Calculated properties

compound	symmetry	theory	computed band gap [eV]
CsRbPdSe2	Imm2	r2SCANh	1.74